DFT results

## Zn₄P₆N₁₂Se (I4̄3m, No. 217), neutral Se on the P site, 46-atom host supercell
PBEsol+U results
total magnetization of the cell: 0.999 μ_B
maximum site-projected spin moment: 0.146 μ_B

## Mo₃VSeTe₇ (P3m1, No. 156), Bi substitutional on Te (site 6 of 7), 1 of 21 replaced
BEEF-vdW results
total magnetization of the cell: 4 μ_B
maximum site-projected spin moment: 1.269 μ_B

## ilmenite cadmium metastannate, Re substitutional on Cd, 1 of 8 replaced
MS-PBEl results
remark: doubtful: the moment doesn't fit the electron count, so bands are partly filled on this k-mesh
total magnetization of the cell: 2.612 μ_B
maximum site-projected spin moment: 2.215 μ_B

## ordered W₀.₅Mo₀.₅S₁.₇₅Te₀.₂₅ (Pm, No. 6), Bi substitutional on Mo (next to 5 S and 1 Te), 1 of 4 replaced
PBEsol results
remark: doubtful
total magnetization of the cell: 0.000 μ_B
maximum site-projected spin moment: 0.000 μ_B

## ditantalum pentoxide (Ta₂O₅) (Pmmn, No. 59), Si substitutional on O (site 1 of 3), 10% Si-doped
PBEsol results
remark: doubtful
total magnetization of the cell: 0.466 μ_B
maximum site-projected spin moment: 0.177 μ_B

## Al₂NP (Pmn2₁, No. 31), neutral H at an interstitial site, 32-atom host supercell
PBEsol results
remark: doubtful: the moment doesn't fit the electron count, so bands are partly filled on this k-mesh
total magnetization of the cell: 0.555 μ_B
maximum site-projected spin moment: 0.067 μ_B

## Ca₂AsI (P3m1, No. 156), Sn substitutional on As, 25% Sn-doped
LDA results
remark: doubtful: the moment doesn't fit the electron count, so bands are partly filled on this k-mesh
total magnetization of the cell: 0.727 μ_B
maximum site-projected spin moment: 0.172 μ_B

## VAu₇Cu₈ (I4/mmm, No. 139), middle impurity pair
r2SCAN results
remark: doubtful
total magnetization of the cell: 5.846 μ_B
pair binding energy (negative = bound): -0.283 eV